Simulation summary

1. (121) Ra₈Hg₄Sn₃Bi surface (No. 25): r2SCAN surface energy σ 0.41 J/m^2
2. Zr₅N₆ (No. 12): r2SCAN variation of reflectance R with polarisation at 555 nm 6 points
3. Ga₂Te₅ (No. 14): r2SCAN+rVV10 formation enthalpy -0.24 eV atom⁻¹
4. Li₂Ga₃AlAs₂Te₄ (No. 8): r2SCAN+rVV10 magnetic moment per atom 0.00 μB/atom
5. CaGe₅(P₂Se₆)₃ (No. 7), gap: HSE06, wavelength: 589, thickness: 500: r2SCAN+rVV10 with independent particles and HSE06's gap, at 589 nm real part of the refractive index at 589 nm (provided the direct gap exceeds the photon energy) 3.29, refractive-index anisotropy Δn at 589 nm (when below the direct energy gap) 0.179
6. MgSb2 (I4122): r2SCAN computed Eg^dir 1.19 eV
7. CaAlO(BO₃) (No. 37): HSEsol magnetic moment per atom 0.00 μB/atom
8. LaY₅Te₄ (No. 166): r2SCAN+rVV10 D_calc 5.80 g/cm3, formation energy ΔEcp relative to the most competing phases 155 meV/atom, energy of cohesion 4.77 eV atom⁻¹, DOS(EF) 0.53 per eV per atom